DFT results

crystal & symmetry & case & theory & remark & specific surface energy [J m-2] \\
\hline
hexagonal Mg2Rh & P-62m & (10-10) facet, 12.9 Å thick & HSE06 & doubtful: it includes the strain energy of another functional's geometry & 1.15 \\
trigonal CaAu2AgAl2 & P-3m1 & (11-20) facet, 8.9 Å thick & r2SCAN & - & 1.07 \\
monoclinic Sc2Te3 (scandium(III) telluride) & C2/c & (010) facet, 6.1 Å thick & SevenNet-l3i5 (machine-learned potential) & - & 0.32 \\
hexagonal Sc4C2SSe & P-6m2 & (11-20) facet, 3.4 Å thick & LDA & doubtful: it includes the strain energy of another functional's geometry & 1.38 \\
YZrZn2 & P4/mmm & (110) surface, 9.6 Å film & MACE-MPA-0 (machine-learned potential) & - & 1.11 \\
trigonal LaAlSi2 & P-3m1 & (11-20) facet, 6.2 Å thick & r2SCAN & - & 0.96 \\
Sc4Bi2O & I4/mmm & (100) surface, 4.3 Å film & LDA & doubtful: it includes the strain energy of another functional's geometry & 1.21 \\
orthorhombic YRuO3 & Pnma & (001) facet, 10.2 Å thick & PBEsol & - & 1.64 \\
tetragonal Ti5Se4 & I4/m & (101) facet, 12.9 Å thick & LDA & doubtful: it includes the strain energy of another functional's geometry & 1.69 \\
orthorhombic BaPb4Se5 & Immm & (010) facet, 12.4 Å thick & PBEsol & - & 0.24 \\
SrLa2 & P-3m1 & (10-11) surface, 15.5 Å film & PBEsol & - & 0.66 \\
tetragonal Ti3InAl2 & P4/mmm & (110) facet, 8.1 Å thick & LDA & doubtful: it includes the strain energy of another functional's geometry & 1.79 \\
tetragonal Ti4MoCo3 & P4/mmm & (110) facet, 6.4 Å thick & vdW-DF-C09 & doubtful: it includes the strain energy of another functional's geometry & 2.61 \\
CsH2N & P21/m & (010) surface, 10.4 Å film & PBEsol & - & 0.15 \\
trigonal Al4PAs3 & P3m1 & (11-20) facet, 6.0 Å thick & LDA & doubtful: it includes the strain energy of another functional's geometry & 0.95 \\
AuCuNi3Sn2 & Cm & (010) surface, 3.9 Å film & r2SCAN & - & 1.13 \\
rhombohedral PtNi6 & R-3m & (11-20) facet, 6.4 Å thick & PBEsol & - & 2.42 \\
BaIrIn2 & Cmcm & (110) surface, 8.2 Å film & LDA & doubtful: it includes the strain energy of another functional's geometry & 1.15 \\
tetragonal CaNiCN & P4/nmm & (100) facet, 8.6 Å thick & LDA & doubtful: it includes the strain energy of another functional's geometry & 1.72 \\
hexagonal RhCu3Ga3 & P6_3/m & (0001) facet, 10.3 Å thick & PBEsol & - & 1.23 \\
HfIn2 & I41/amd & (001) surface, 6.7 Å film & HSE06 & doubtful: it includes the strain energy of another functional's geometry & 1.27 \\
monoclinic Ba2ThCu2Se5 & C2/m & (010) facet, 8.4 Å thick & r²SCAN+D3(BJ)-ATM & - & 0.79 \\
hexagonal Y3PdZn3Ge2 & P-62m & (10-10) facet, 17.8 Å thick & r²SCAN+D3(BJ) & - & 1.67 \\
orthorhombic VIr5 & Cmmm & (100) facet, 3.8 Å thick & MACE-MPA-0 (machine-learned potential) & - & 2.80 \\
orthorhombic Na2PtS2 & Immm & (010) facet, 9.9 Å thick & r²SCAN+D3(BJ)-ATM & - & 0.72 \\
monoclinic HgZn3Te4 & Cm & (010) facet, 8.7 Å thick & MACE-MPA-0 (machine-learned potential) & - & 0.15 \\
tetrataenite (FeNi) & - & (110) facet, 3.5 Å thick & PBEsol & - & 2.68 \\
Sr3Cu2Ga7 & C2/m & (100) surface, 9.1 Å film & PBEsol & - & 0.83 \\
monoclinic Ir2Rh3 & P2_1/m & (010) facet, 5.7 Å thick & PBEsol & - & 3.03 \\
tetragonal Sc2HfGa & P4/mmm & (110) facet, 9.0 Å thick & PBEsol & - & 1.45 \\
tetragonal LaY2In3 & P4/mmm & (110) facet, 8.0 Å thick & PBEsol & doubtful: the cells may differ in a second way, such as a distortion that only some of them made, so their differences needn't come from the stated change & 1.03 \\
rhombohedral Au2InSn & R3m & (11-20) facet, 4.0 Å thick & HISS & doubtful: it includes the strain energy of another functional's geometry & 0.60 \\